formula, space group, system, theory, result
SrMgAgSi2, I-4m2, -, PET-OMat-S (machine-learned potential), lowest zone-center optical phonon frequency (negative if imaginary) 96.55 cm-1
Fe5Al2, R-3m, -, SevenNet-0 (machine-learned potential), lowest zone-center optical phonon frequency (negative if imaginary) 134.4 cm-1
TiV2Ru, F-43m, -, GGA-PBEsol, lowest zone-center optical phonon frequency (negative if imaginary) 221.6 cm-1
Zn2TiSnO6, "R3, No. 146", -, GGA-PBEsol, lowest zone-center optical phonon frequency (negative if imaginary) 93.21 cm-1
YNi4Ga, "Cmmm, No. 65", -, r²SCAN, lowest zone-center optical phonon frequency (negative if imaginary) 109.6 cm-1
arsenic selenide (As2Se3), "P-3m1, No. 164", +1.6% biaxial strain parallel to (0001), SevenNet-l3i5+D3(BJ) (machine-learned potential), lowest zone-center optical phonon frequency (negative if imaginary) 16.39 cm-1
AlNiCu, P4mm, -, GGA-PBEsol, lowest zone-center optical phonon frequency (negative if imaginary) 125.6 cm-1
Ag2Ga2S3Te, "C2, No. 5", -, GGA-PBEsol, lowest zone-center optical phonon frequency (negative if imaginary) 23.01 cm-1
ScAlN2, R-3m, at 4 GPa, GGA-PBEsol, lowest zone-center optical phonon frequency (negative if imaginary) 226.6 cm-1; one-third of the trace of the high-frequency dielectric tensor 8.038; isotropically averaged refractive index n(λ → ∞) 2.835; refractive index difference n_e − n_o -0.025
Ra3SrS4, "Cmmm, No. 65", -, PET-MAD-S 1.6 (machine-learned potential), lowest zone-center optical phonon frequency (negative if imaginary) 54.68 cm-1
InGa5P3Sb3, "P3m1, No. 156", "-3% biaxial strain in (11-20), no Poisson relaxation", PET-MAD-S 1.6 (machine-learned potential), lowest zone-center optical phonon frequency (negative if imaginary) 23.59 cm-1
In4BSb5, "Imm2, No. 44", +0.5% biaxial strain parallel to (001), r²SCAN, lowest zone-center optical phonon frequency (negative if imaginary) 36.45 cm-1